Calculated properties

Task: estimate the HISS result for a near-interface Si dangling bond with three C back-bonds at SiO$_2$/4H-SiC(11$\bar{2}$0) (0.8 Å into the 4H-SiC from interface 2, total charge +1, reaction: Si-H + H on an anion → bare Si + H2) (remark: one path at one site in one model; the H2 is bound to the site; the same calculation in HSE06 missed its lab check).
Answer: energy of the initial state relative to the neutral dangling bond alone, H2 in the gas and a hole at the valence edge of 4H-SiC -2.72 eV, energy of the transition state relative to the neutral dangling bond alone, H2 in the gas and a hole at the valence edge of 4H-SiC -1.58 eV and energy of the final state relative to the neutral dangling bond alone, H2 in the gas and a hole at the valence edge of 4H-SiC -1.77 eV